First-principles data

Zn2PbGeO6 [No. 146] was studied in PBEsol, where its CBM effective mass equals 0.15 mₑ.